Q: What does r2SCAN+rVV10 give for Rb2AgVSe4 in No. 134?
A: The bulk elastic modulus is 30 GPa.